Calculated properties

Au1 In1 Ti1 in F-43m, No. 216, under biaxial strain of +1% in the (001) plane
functional: WC
calculated direct band gap: 0.649 eV